| crystal | symmetry | system | method | surface energy σ [J/m^2] |
|---|---|---|---|---|
| CdC6O4N2H2 | P2_1/c, monoclinic | (10-2) surface | r2SCAN+rVV10 | 0.48 |
| Hf5Tl2C3 | R-3m, rhombohedral | (0001) surface | r²SCAN | 1.78 |